Computed values

DFT (PBEsol) run on Cr2GaSe4 (space group Fd-3m), neutral Ga vacancy, 28-atom cell finished: mean outward shift of the defect site's first shell of neighbours = -0.016 Å, largest shift of a host atom = 0.091 Å
r2SCAN meta-GGA run on glaserite-type Rb3NaRu2O8, neutral ruthenium vacancy, calculated in a cell of 42 atoms finished: mean outward shift of the defect site's first shell of neighbours = -0.472 Å, largest shift of a host atom = 0.755 Å